Formula; Case; Theory; Remark; Gain of s electrons in the atom's sphere (relative to the same atom without the defect)
amorphous In-Ga-Zn oxide (In:Ga:Zn = 4:1:1); "Ga atom (with a share of the trapped electrons; neighbours O at 1.81, 1.87 and 1.93 Å; nearest metal In at 2.90 Å; 1.49 Å from the defect) at an O vacancy (charge 0; the missing O was bonded to 3 In and 1 Ga; nearest metals Ga at 1.5 Å, In at 1.8 Å, In at 2.3 Å, In at 2.8 Å and In at 3.8 Å)"; r²SCAN; a learned potential made the glass; 0.05
amorphous In-Zn-O with In:Zn = 1:5; "Zn atom (with a share of the trapped electrons; neighbours O at 1.96 and 1.96 Å; nearest metal Zn at 2.47 Å; 1.36 Å from the defect) at an O vacancy (charge 0; the missing O was bonded to 4 Zn; nearest metals Zn at 1.4 Å, Zn at 1.7 Å, Zn at 2.1 Å, Zn at 2.5 Å and Zn at 3.6 Å)"; r²SCAN; a learned potential made the glass; 0.11
glassy Ga2O3; "Ga atom (with a share of the trapped electrons; neighbours O at 1.84, 1.94 and 1.95 Å; nearest metal Ga at 2.49 Å; 1.6 Å from the defect) at an O vacancy (charge 0; the missing O was bonded to 3 Ga; nearest metals Ga at 1.6 Å, Ga at 1.6 Å, Ga at 1.9 Å, Ga at 3.4 Å and Ga at 3.5 Å)"; r²SCAN; a learned potential made the glass; 0.09
amorphous multicomponent oxide with In, Ga and Zn cations in a mole ratio of 4:2:3; "In atom (with a share of the trapped electrons; neighbours O at 2.13, 2.14, 2.14 and 2.32 Å; nearest metal Ga at 2.61 Å; 4.18 Å from the defect) at interstitial H (charge -1; as a hydroxyl; nearest metals Zn at 2.3 Å, Ga at 2.3 Å, Zn at 2.6 Å, Zn at 2.7 Å and In at 2.7 Å)"; r²SCAN; "a learned potential made the glass; metals trap two of the electrons, and in HSE06 such forms are almost never as stable as charge +1"; 0.11
a-InGaZnO4 at a low density of 5.24 g/cm³; "Ga atom (with a share of the trapped electrons; neighbours O at 1.88, 1.91 and 1.93 Å; nearest metal Ga at 2.67 Å; 1.6 Å from the defect) at an O vacancy (charge 0; the missing O was bonded to 2 Ga and 1 Zn; nearest metals Ga at 1.6 Å, Ga at 1.7 Å, Zn at 2.6 Å, Ga at 3.3 Å and Zn at 3.5 Å)"; r²SCAN; a learned potential made the glass; 0.09
amorphous multicomponent oxide with In, Ga and Zn cations in a mole ratio of 5:1:3; "In atom (with a share of the trapped electrons; neighbours O at 2.10, 2.23 and 2.26 Å; nearest metal Zn at 2.55 Å; 2.17 Å from the defect) at an O vacancy holding one H (charge -1; as H on metal; the missing O was bonded to 2 In, 1 Ga and 1 Zn; nearest metals Ga at 2.0 Å, In at 2.2 Å, In at 2.2 Å, Zn at 2.3 Å and In at 3.4 Å)"; r²SCAN; "a learned potential made the glass; it may ionize in a larger cell; metals trap two of the electrons, and in HSE06 such forms are almost never as stable as charge +1"; 0.29
amorphous multicomponent oxide with In, Ga and Zn cations in a mole ratio of 1:1:4; "Zn atom (with a share of the trapped electrons; neighbours O at 1.90, 2.03 and 2.14 Å; nearest metal In at 2.45 Å; 2.64 Å from the defect) at interstitial H (charge -1; as a hydroxyl; nearest metals Ga at 2.5 Å, Zn at 2.6 Å, Zn at 2.6 Å, In at 2.6 Å and Zn at 2.7 Å)"; r²SCAN; "a learned potential made the glass; it may ionize in a larger cell; metals trap two of the electrons, and in HSE06 such forms are almost never as stable as charge +1"; 0.11
amorphous multicomponent oxide with In, Ga and Zn cations in a mole ratio of 1:2:1; "Ga atom (with a share of the trapped electrons; neighbours O at 1.85, 1.88 and 1.95 Å; nearest metal In at 2.53 Å; 1.6 Å from the defect) at an O vacancy holding one H (charge -1; as H on metal; the missing O was bonded to 1 In, 2 Ga and 1 Zn; nearest metals Ga at 1.6 Å, In at 1.8 Å, Ga at 2.1 Å, Zn at 2.6 Å and Zn at 3.6 Å)"; r²SCAN; "a learned potential made the glass; metals trap two of the electrons, and in HSE06 such forms are almost never as stable as charge +1"; 0.10